Computed values

Formula  Space group  Theory  Remark  ΔHf [eV atom⁻¹]
rhombohedral Sc2MnZrO6 (scandium manganese zirconium oxide)  #146  DFT-r2SCAN  -  -3.43
cubic Cu-Al compound CuAl3  #221  PET-OMat-S (machine-learned potential)  -  -0.03
RuNi2Al3  P-3m1  DFT (LDA)  doubtful: it includes the strain energy of another functional's geometry  -0.67
monoclinic Fe-Co-Pd-Au compound Fe2Co2Pd5Au3  #8  PET-OMat-S (machine-learned potential)  -  -0.02